DFT results

compound	system	method	remark	result
Cl at the Ir(111)/TaN(0001) coincidence interface with N-terminated WC-type TaN	lowest-energy interstitial position, area per solute 1.02 nm², commensurate at 16:13 surface cells, twist angle of 13.9°, in-plane strains of 2.7% and 2.7% in TaN	r²SCAN	not checked against measurements; an idealized interface, with no sites tried inside the TaN	E_seg relative to a substitutional site in bulk Ir (negative if bound) -2.98 eV
clean Pt(111)	reaction WCl4* → WCl3* + Cl* (further dissociation; following WCl5 → WCl4* + Cl*; the grafted W is bonded to three Pt of the surface), periodic surface cell, 1.07 nm²	rev-vdW-DF2//r²SCAN+rVV10	not checked against measurements; its electronic state is in doubt	reaction energy 0.05 eV
SiBr2I2(ads) → SiBrI2(ads) + Br(ads) on C54-TiSi2(131) (Si/Ti termination, a < b < c)	-	harmonic transition-state theory on optB88-vdW//rev-vdW-DF2	the same calculation in rev-vdW-DF2 missed its lab check on barriers; it probably has a faster way to split; an earlier saddle may be higher; a reactant or product has no intact minimum	log10 of the reverse rate coefficient in s⁻¹ per surface site at 300 °C, for unit coverages of the reacting species 0.3
Ca-doped polar orthorhombic Hf0.5Zr0.5O2 (Pca2₁) with Ca on 6.25% of cation sites and charge-compensating vacancies on 3.12% of O sites	(111) film, -2% biaxial strain, one Hf15Zr15Ca2O62 SQS, lowest-barrier unconstrained switching path found, 32 f.u.	HSE06 on r²SCAN+rVV10 geometries	-	computed energy band gap (at the transition state) 5.46 eV